First-principles data

compound	case	functional	shortest Cl_ads–Hf_surf bond distance [angstrom]	shortest Mo_ads–O_surf bond distance [angstrom]	shortest O_ads–Hf_surf bond distance [angstrom]	largest-magnitude change in Mo-Cl bond length on adsorption (signed) [angstrom]	largest-magnitude change in Mo-O bond length on adsorption (signed) [angstrom]
MoO2Cl2 adsorbed on hydroxylated m-HfO2(-111), 2.3 terminal + 2.3 bridging OH nm⁻²	intact molecule, surface coverage 0.76 nm^-2	r2SCAN+rVV10	2.63	2.06	2.17	0.280	0.073